the second intermediate in the aqueous cleavage of the Sn-O bond of SnF3-OSi(OH)3 (a cluster model of a silicate of Sn) by HF2⁻, 3 further explicit waters, etchant at 1 mol/L, a path on which the metal first binds the new group; at this point: with the bond whole and a new group other than water on the metal by B3LYP-D4/C-PCM → Sn-O distance (bond to the leaving group) 2.035 Å